Simulation summary

Formula & Symmetry & Theory & Real relative permittivity (n² − k²) at 633 nm & Imaginary part of the relative permittivity at 633 nm \\
\hline
Ta6NiRu & Pm-3 & DFT (r2SCAN) & -3.3 & 40 \\